First-principles data

compound & symmetry & functional & static εr \\
\hline
NaAl2Se3I & Cm & r2SCAN+rVV10 & 6.6 \\
YP2O6F & I212121, no. 24 & DFT-r2SCAN & 6.5 \\